First-principles data

* reaction Ru(C6H6)(chd)* → Ru(cyclo[CH2CHCHCHCHCH])(C6H6)* + H* on Ru(0001) precovered with 1.3 chd per nm², 1.59 nm² cell, chd: 1,3-cyclohexadiene: rev-vdW-DF2 (remark: this method missed its lab check on clean surfaces' barriers; the search may have missed a lower arrangement of the layer; any barrier to entering the layer is left out) energy of the transition state relative to the gas-phase reactant -0.26 eV
* MoOCl4* → MoOCl3* + Cl* on Mo(110) precovered with 3.6 C2H5/nm², lateral cell area: 1.12 nm²: optB88-vdW//rev-vdW-DF2 (remark: the same calculation in rev-vdW-DF2 missed its lab check on clean surfaces' barriers; the layer rearranges into a higher form than its reference, and a lower one may exist) energy of the transition state relative to the gas-phase reactant -5.66 eV